Computed values

Formula	Space group	Case	Method	Remark	Result
cubic WMnFeAl	#216	-	DFT-LDA	-	volume 11.9 Å³/atom
rhombohedral Cu2TeBr6	#148	-2.4% strain applied along the [1-100] axis	M05	-	calculated smallest direct gap 3.633 eV
tetragonal FrNa2AsS4	#121	-	GGA-PBEsol	-	hole mass (harmonic mean over directions) 1.259 m_e; shear modulus (Hill average) 8.85 GPa; Young's modulus (Hill average) 23.53 GPa; elastic constant C11 45.09 GPa; elastic constant C12 21.27 GPa
orthorhombic BaSrMgTe3	#63	-	optB88-vdW	doubtful: it includes the strain energy of another functional's geometry	energy of formation -1.53 eV/atom